According to DFT-r2SCAN, an H atom (neighbours In at 1.71 Å (which has 3 O); nearest O at 2.88 and 3.12 Å) at an O vacancy holding two H (charge +2; as one H on metal and a hydroxyl; the missing O was bonded to 2 In and 1 Zn; nearest metals In at 2.0 Å, Zn at 2.5 Å, Zn at 2.8 Å, Zn at 3.7 Å and Ga at 4.0 Å) in low-density a-InGaZnO4 model with ρ = 4.75 g·cm⁻³ (remark: such values missed their lab check, which had only other elements; a learned potential made the glass; includes a lasting rearrangement of the glass) has a ²H quadrupole coupling C_Q (eQV_zz/h) of 0.062 MHz and an asymmetry parameter of the nuclear quadrupole interaction of 0.02.